| compound | space group | case | functional | result |
|---|---|---|---|---|
| Ta₂AsP | Imm2 | (010) surface plane, 6.8 Å film | GGA-PBE | mean distance to the closest neighbouring atom 2.524 angstrom; film thickness (nucleus to nucleus) 5.679 angstrom; shortest interatomic distance d_min 2.485 angstrom |
| Ni₂GaAs | Pmn2₁ | (100) surface plane, 10.4 Å film | GGA-PBE | mean distance to the closest neighbouring atom 2.343 angstrom; film thickness (nucleus to nucleus) 8.942 angstrom; shortest interatomic distance d_min 2.299 angstrom |
| Nb₄CN | P2₁/m | (010) surface plane, 4.7 Å film | r²SCAN | mean distance to the closest neighbouring atom 2.073 angstrom; film thickness (nucleus to nucleus) 3.042 angstrom; shortest interatomic distance d_min 1.976 angstrom |
| osbornite (titanium nitride) | - | (001) surface plane, 8.5 Å film | GGA-PBE | mean distance to the closest neighbouring atom 2.052 angstrom; film thickness (nucleus to nucleus) 6.461 angstrom; shortest interatomic distance d_min 1.980 angstrom |
| zinc-blende indium antimonide | F4̄3m | (110) surface plane, 6.9 Å film | DFT-LDA | mean distance to the closest neighbouring atom 2.798 angstrom; film thickness (nucleus to nucleus) 5.118 angstrom; shortest interatomic distance d_min 2.788 angstrom |
| Mg (magnesium) | - | slab cut parallel to the (101̄1) plane, about 11 Å thick, with Li for the outermost Mg | GGA-PBE | mean distance to the closest neighbouring atom 3.114 angstrom; thickness t measured between outermost atomic centres 9.139 angstrom; substituent–host nearest-neighbor distance in the film 3.023 angstrom |
| YAg2 | I4/mmm | (100) surface, 7.3 Å film | DFT-LDA | mean distance to the closest neighbouring atom 2.857 angstrom; film thickness (nucleus to nucleus) 5.472 angstrom; shortest interatomic distance d_min 2.829 angstrom |
| TiIrSi2 | P21/m | (010) surface, 8.0 Å film | GGA-PBEsol | mean distance to the closest neighbouring atom 2.407 angstrom; film thickness (nucleus to nucleus) 6.377 angstrom; shortest interatomic distance d_min 2.311 angstrom |